Simulation summary

When A-type Lu2O3 in P-3m1 (-0.75% biaxial strain in the (0001) plane) is calculated with DFT (PBEsol), the strain normal to the (0001) plane is 0.840 %.
When trigonal Sn4Ge7Si in P3m1 (+0.8% biaxial strain in the (0001) plane) is calculated with DFT (LDA), the strain normal to the (0001) plane is -0.341 %.
When rhombohedral YAlO3 in R32 (+1% biaxial strain in the (0001) plane) is calculated with DFT (r2SCAN), the strain normal to the (0001) plane is -1.016 %.
We ran DFT (PBEsol) on rhombohedral ordered InP0.8Sb0.2 in R3m (-2% biaxial strain in the (0001) plane) and found that its strain normal to the (0001) plane is 1.259 %.
We ran DFT (PBEsol) on rhombohedral BiFeO3 in R3c (+2.4% biaxial strain in the (0001) plane) and found that its strain normal to the (0001) plane is -1.896 %.
We ran rev-vdW-DF2 on trigonal Ge2SbAuTe5 in P3m1 (-2% biaxial strain in the (0001) plane) and found that its strain normal to the (0001) plane is 2.963 %.
We ran DFT (PBEsol) on Ga2AlN3 in P3m1 (-1.5% biaxial strain in the (0001) plane) and found that its strain normal to the (0001) plane is 0.759 %.
When trigonal ordered Cd0.5Zn0.5S0.5Se0.5 in P3m1 (+1% biaxial strain in the (0001) plane) is calculated with DFT (PBE), the strain normal to the (0001) plane is -0.693 %.